First-principles data

PBE0 run on Li2BeO2 (I-42d), neutral O vacancy, O-rich finished: defect formation enthalpy ΔH_f = 7.15 eV